{"compound": "Ba2Ti3Se8", "space_group": "C2/m", "system": "(110) surface, 13.2 Å film", "method": "TASK", "ionization potential [eV]": 4.58}
{"compound": "rhombohedral CdInSbS", "space_group": "R3m", "system": "(11-20) face, 11.0 Å thick film", "method": "HSE06", "ionization potential [eV]": 5.28}
{"compound": "Cs2AgCl", "space_group": "Cmcm", "system": "(001) surface, 4.9 Å film", "method": "r2SCAN", "ionization potential [eV]": 2.41}
{"compound": "hexagonal CdO (cadmium(II) oxide)", "space_group": "P63/m", "system": "(10-10) face, 19.7 Å thick film", "method": "HSE06", "ionization potential [eV]": 5.66}
{"compound": "SbBO3", "space_group": "P-1", "system": "sheet, 4 layers", "method": "r2SCAN+D3(BJ)", "ionization potential [eV]": 6.00}
{"compound": "tetragonal La2Fe2O3S2", "space_group": "I4/mmm", "system": "(100) face, 5.9 Å thick film", "method": "HSE06", "ionization potential [eV]": 3.09}
{"compound": "CdZn3S4", "space_group": "Cm", "system": "(010) surface, 3.9 Å film", "method": "r2SCAN", "ionization potential [eV]": 6.51}
{"compound": "trigonal Mg2SeTe", "space_group": "P3m1", "system": "(11-20) face, 13.2 Å thick film", "method": "HISS", "ionization potential [eV]": 6.66}
{"compound": "In3SeF7", "space_group": "P3m1", "system": "sheet, 2 layers", "method": "OFR2", "remark": "doubtful", "ionization potential [eV]": 7.22}
{"compound": "rhombohedral Cd2Zn3Se5", "space_group": "R3m", "system": "(11-20) face, 8.2 Å thick film", "method": "PBEsol", "ionization potential [eV]": 5.72}
{"compound": "ScBr3", "system": "sheet", "method": "sX-LDA", "ionization potential [eV]": 8.25}
{"compound": "CdMn2Br6", "system": "2D sheet", "method": "r2SCAN", "ionization potential [eV]": 6.69}
{"compound": "orthorhombic BiAsS3", "space_group": "Pnma", "system": "(001) face, 13.0 Å thick film", "method": "r2SCAN+rVV10", "ionization potential [eV]": 5.61}
{"compound": "orthorhombic Bi2O2S (bismuth oxysulphide)", "space_group": "Pnnm", "system": "(001) face, 9.5 Å thick film", "method": "MS2", "ionization potential [eV]": 4.84}
{"compound": "monoclinic ZrPtSe4", "space_group": "C2/m", "system": "2D sheet, 1 layer thick", "method": "HSEsol", "ionization potential [eV]": 5.75}
{"compound": "orthorhombic TeSO4", "space_group": "Ima2", "system": "(010) face, 12.3 Å thick film", "method": "r2SCAN", "ionization potential [eV]": 7.44}